Calculated properties

YScCuNi [F-43m] by HSE06 => calculated electronic band gap 0.00 eV